## platinum
r²SCAN results
imaginary part of the interband dielectric function at 0.5 eV: 99
imaginary part of the interband dielectric function at 0.75 eV: 66
imaginary part of the interband dielectric function at 1 eV: 48
imaginary part of the interband dielectric function at 1.25 eV: 38
imaginary part of the interband dielectric function at 1.5 eV: 30
imaginary part of the interband dielectric function at 2 eV: 20

## tetragonal Hf2WAl [P4/mmm]
r²SCAN results
imaginary part of the interband dielectric function at 0.5 eV: 25
imaginary part of the interband dielectric function at 0.75 eV: 23
imaginary part of the interband dielectric function at 1 eV: 19
imaginary part of the interband dielectric function at 1.25 eV: 17
imaginary part of the interband dielectric function at 1.5 eV: 17
imaginary part of the interband dielectric function at 2 eV: 19

## hexagonal ScNbGaC [P-6m2]
r²SCAN results
imaginary part of the interband dielectric function at 3 eV: 12
imaginary part of the interband dielectric function at 5 eV: 9.2

## tetragonal SrAg2Ga2 [I4/mmm]
r²SCAN results
imaginary part of the interband dielectric function at 0.5 eV: 40
imaginary part of the interband dielectric function at 0.75 eV: 38
imaginary part of the interband dielectric function at 1 eV: 33
imaginary part of the interband dielectric function at 1.25 eV: 30
imaginary part of the interband dielectric function at 1.5 eV: 25
imaginary part of the interband dielectric function at 2 eV: 10